First-principles data

triclinic vanadium sesquioxide (V₂O₃) (space group P1̄) | r2SCAN+U and HSE06 | static dielectric constant: 13
KScF4 (space group C2/m) | r²SCAN | static dielectric constant: 7
NASICON-type RbSn₂(PO₄)₃ | r²SCAN | static dielectric constant: 7
rhombohedral magnesium orthotellurate (Mg₃TeO₆) (space group R3̄) | r²SCAN | static dielectric constant: 9
tetragonal zinc aluminum telluride (ZnAl₂Te₄) (space group I4̄) | r2SCAN and r2SCAN+rVV10 | static dielectric constant: 10
Sm2OS2 (space group P21/c) | r²SCAN | static dielectric constant: 17
Ga2TeSe4 (space group I4/m) | r2SCAN and r2SCAN+rVV10 | static dielectric constant: 18
orthorhombic PbCrO(BO₃) (space group Pnma) | r2SCAN+U and HSE06 | static dielectric constant: 11
monoclinic BaS₃O₉ (space group P2₁) | r²SCAN | static dielectric constant: 6
monoclinic Sr₇Mn₄O₁₂ (space group P2₁/c) | r2SCAN+U and HSE06 | static dielectric constant: 14
triclinic Y₃AgO₆ (space group P1̄) | r²SCAN | static dielectric constant: 16
tetragonal AgMg₂InS₄ (space group I4̄2m) | r²SCAN | static dielectric constant: 7
monoclinic GaAl₇N₈ (space group Cm) | r²SCAN | static dielectric constant: 8
KPrSiS4 (space group P21) | r2SCAN and r2SCAN+rVV10 | static dielectric constant: 10
Cu2NiO4 (space group I41/a) | r2SCAN+U and HSE06 | static dielectric constant: 12
monoclinic sodium cuprate(III) (NaCuO₂) (space group C2/m) | r²SCAN | static dielectric constant: 8
rhombohedral CdSnF₆ (space group R3̄) | r²SCAN | static dielectric constant: 6
Ca2PtO4 (space group Pbam) | r²SCAN | static dielectric constant: 11
monoclinic aluminum selenide (Al₂Se₃) (space group Cc) | r²SCAN | static dielectric constant: 8
Lu2Mo4O15 (space group P21/c) | r²SCAN | static dielectric constant: 9
rhombohedral ScVO₃ (space group R3̄) | r2SCAN+U and HSE06 | static dielectric constant: 18
tetragonal Rb₃MnH₅ (space group I4/mcm) | r2SCAN and HSE06 | static dielectric constant: 8
Mg3ZnSe4 (space group P-43m) | r2SCAN and r2SCAN+rVV10 | static dielectric constant: 7
VCoAs (space group Pnma) | PBEsol+U | static dielectric constant: 63
triclinic KNp(SO₄)₂ (space group P1̄) | r2SCAN and HSE06 | static dielectric constant: 9
Na2HgO2 (space group I4/mmm) | r²SCAN | static dielectric constant: 6
orthorhombic calcium zinc oxysulfide (CaZnOS) (space group Cmc2₁) | r²SCAN | static dielectric constant: 10
Gd2Ti2O7 (space group Cmc21) | r2SCAN and HSE06 | static dielectric constant: 37
Sc3CrO6 (space group R-3) | r2SCAN+U and HSE06 | static dielectric constant: 13
C4H10Hg2O6P2 (space group P21/c) | r2SCAN and r2SCAN+rVV10 | static dielectric constant: 6
monoclinic CrXeF₆ (space group P2₁/c) | r2SCAN+U+rVV10 and HSE06 | static dielectric constant: 4
monoclinic Ba₂V(BO₃)₂ (space group C2/m) | r2SCAN+U and HSE06 | static dielectric constant: 10